First-principles data

DFT-r2SCAN run on Bi at the Cu(111)/TaN(0001) coincidence interface with N-terminated WC-type TaN, solute on the most open Cu site, one per 0.66 nm², 4:3 cell match, 30° rotation, TaN strain -0.6% and -0.6% (remark: not checked against measurements; an idealized interface, with no sites tried inside the TaN) finished: ΔE_seg (bulk Cu substitutional reference, negative = exothermic segregation) = 0.15 eV